Computed values

We ran PBEsol+U on cubic spinel Cr2CdO4 (moments aligned ferromagnetically) and found that its maximum spin magnetic moment on a single atom is 2.974 Bohr magnetons.